Computed values

α-quartz GeO2 (P3121), Ru on Ge's site by HSE06 => nearest-neighbor Ru-O distance (charge state 0) 1.81 Å, off-center displacement of Ru (charge state 0) 0.30 Å, nearest-neighbor Ru-O distance (charge state -1) 1.92 Å, off-center displacement of Ru (charge state -1) 0.40 Å, nearest-neighbor Ru-O distance (charge state -2) 1.79 Å, off-center displacement of Ru (charge state -2) 0.71 Å